Simulation summary

Cd<sub>2</sub>SeCl<sub>2</sub> (space group #156) was studied in r2SCAN+rVV10 (remark: or more), where its m<sub>h</sub>* along the heaviest direction equals 50 m₀. tetragonal perovskite strontium stannate was studied in r²SCAN, where its m<sub>h</sub>* along the heaviest direction equals 3.24 m₀, its energy separation to the next band at the valence band maximum equals 0.43 eV, its smallest splitting between the lowest and next conduction bands near the conduction band minimum equals 3.49 eV, its minimum energy spacing between the highest and second-highest valence bands near the band edge equals 0.00 eV, its absolute CBM offset between spin channels equals 0.00 eV and its absolute VBM offset between spin channels equals 0.00 eV. Rb<sub>3</sub>YP<sub>2</sub> (space group #72) was studied in r²SCAN, where its m<sub>h</sub>* along the heaviest direction equals 4.58 m₀, its hole density-of-states effective mass equals 1.25 m₀, its energy separation to the next band at the valence band maximum equals 0.54 eV and its minimum energy spacing between the highest and second-highest valence bands near the band edge equals 0.24 eV. YSc<sub>2</sub>Se<sub>3</sub>Cl<sub>3</sub> (space group #13) was studied in r2SCAN+rVV10 (remark: or more), where its m<sub>h</sub>* along the heaviest direction equals 50 m₀. Sb<sub>2</sub>Te<sub>3</sub> (antimony telluride) (space group #12) was studied in r²SCAN, where its m<sub>h</sub>* along the heaviest direction equals 0.99 m₀, its energy separation to the next band at the valence band maximum equals 0.76 eV, its smallest splitting between the lowest and next conduction bands near the conduction band minimum equals 0.54 eV, its minimum energy spacing between the highest and second-highest valence bands near the band edge equals 0.32 eV and its N<sub>v</sub>*K* (electrons, r2SCAN) equals 4.2. Experimentally, Sb2Te3 (R-3m) has a hole mass of 0.34 m_e (300 K). Within a calculation of effective masses (r2SCAN on HSE06+D3's structure, without spin-orbit coupling), SnS<sub>2</sub> (tin disulfide) (space group #59) (remark: or more) is found to have a m<sub>h</sub>* along the heaviest direction of 50 m₀. Within r2SCAN+rVV10, LaMg<sub>2</sub>I<sub>7</sub> (space group #12) is found to have a m<sub>h</sub>* along the heaviest direction of 3.03 m₀, a hole density-of-states effective mass of 2.62 m₀, an energy separation to the next band at the valence band maximum of 0.22 eV, a minimum energy spacing between the highest and second-highest valence bands near the band edge of 0.10 eV and an absolute VBM offset between spin channels of 0.00 eV. Within r2SCAN+rVV10, KAuTe2 (space group P4/mbm) (remark: or more) is found to have a m<sub>h</sub>* along the heaviest direction of 50 m₀. lakargiite (calcium zirconate) was studied in r²SCAN, where its m<sub>h</sub>* along the heaviest direction equals 6.11 m₀, its energy separation to the next band at the valence band maximum equals 0.07 eV, its smallest splitting between the lowest and next conduction bands near the conduction band minimum equals 0.08 eV, its minimum energy spacing between the highest and second-highest valence bands near the band edge equals 0.00 eV, its absolute CBM offset between spin channels equals 0.00 eV and its absolute VBM offset between spin channels equals 0.00 eV. ordered Mg<sub>2.5</sub>Cd<sub>0.5</sub>TeO<sub>6</sub> (space group #1) was studied in r²SCAN, where its m<sub>h</sub>* along the heaviest direction equals 13.45 m₀, its energy separation to the next band at the valence band maximum equals 0.31 eV, its smallest splitting between the lowest and next conduction bands near the conduction band minimum equals 1.79 eV, its minimum energy spacing between the highest and second-highest valence bands near the band edge equals 0.05 eV, its absolute CBM offset between spin channels equals 0.00 eV and its absolute VBM offset between spin channels equals 0.00 eV. RaCd2As2 (space group I4/mmm) was studied in r²SCAN, where its m<sub>h</sub>* along the heaviest direction equals 1.18 m₀, its hole density-of-states effective mass equals 0.44 m₀, its energy separation to the next band at the valence band maximum equals 0.40 eV, its minimum energy spacing between the highest and second-highest valence bands near the band edge equals 0.32 eV, its contrast in directionality between electrons and holes equals 13.7 and its mean effective mass m* of the heavier charge carrier equals 0.21 m₀. Within r²SCAN, BaCd<sub>2</sub>P<sub>2</sub> (space group #164) is found to have a m<sub>h</sub>* along the heaviest direction of 0.70 m₀, an energy separation to the next band at the valence band maximum of 0.00 eV, a smallest splitting between the lowest and next conduction bands near the conduction band minimum of 0.02 eV, a minimum energy spacing between the highest and second-highest valence bands near the band edge of 0.00 eV, an absolute CBM offset between spin channels of 0.00 eV and an absolute VBM offset between spin channels of 0.00 eV.